First-principles data

DFT (r2SCAN) gives the calcium cobalt silicide CaCo2Si2 in No. 139 a spin polarisation of the current, negative for the minority spin of 0.00 %, a lowest plasma frequency of any direction of 3.72 eV, a highest plasma frequency of any direction of 4.91 eV, a resistivity times mean free path of 16.2 10⁻¹⁶ Ω m², a resistivity times mean free path, along the best axis of 12.8 10⁻¹⁶ Ω m² and a resistivity times mean free path, along the worst axis of 18.8 10⁻¹⁶ Ω m².
DFT (r2SCAN) predicts that a (10-13) slab of Mn3Ir intermetallic in No. 194 has a surface energy of 1.97 J/m².
r2SCAN+rVV10 predicts that famatinite Cu3SbS4(110) has a surface energy of 0.50 J/m².
DFT (r2SCAN) gives the gadolinium titanium niobium oxide GdTiNbO6 in No. 30 a formation energy of -3.38 eV per atom.
DFT (r2SCAN) gives Zn8Ge3SiO16 in No. 115 a density of 5.99 g/cm³, an energy above competing phases of 59 meV/atom and a cohesive energy of 4.45 eV/atom.
DFT (r2SCAN) predicts that Fe2CoPd2 in I4/mmm has a calculated band gap of 0.00 eV.
r2SCAN+U predicts that the (111) surface of Ni11Mn3O16 in C2/m has a surface energy of 1.11 J/m².
DFT (r2SCAN) gives YZr2CN2 in No. 129 a bulk modulus of 213 GPa.
DFT (r2SCAN) gives Al2TeO6 in Pnma a formation energy of -2.29 eV per atom.
r2SCAN+U predicts that a (111) slab of nickel rhodium oxide Ni9Rh2O12 in No. 12 has a surface energy of 1.80 J/m².
DFT (r2SCAN) predicts that a (001) slab of gadolinium aluminum niobium oxide GdAl7Nb8O32 in No. 6 has a surface energy of 0.73 J/m².
DFT (r2SCAN) gives FeNiAl2 intermetallic in No. 123 a shear modulus of 102 GPa and a Young's modulus of 245 GPa.
DFT (r2SCAN) gives BaLaInTiO6 in No. 146 a volume of 13.5 Å³ per atom.
DFT-PBEsol gives C15 HfW2(210) a work function of 3.94 eV.
DFT (r2SCAN) predicts that Sc8Ru7Te2 in Pma2 has a magnetic moment of 0.00 μB per atom.
r2SCAN+rVV10 predicts that Sr2Ga2Ge2O in No. 194 has a volume of 21.4 Å³ per atom.